Within PBE, the (11-20) surface of Sc4CdPb [P-6m2] (5.0 Å film) is found to have a work function φ of 2.8 eV.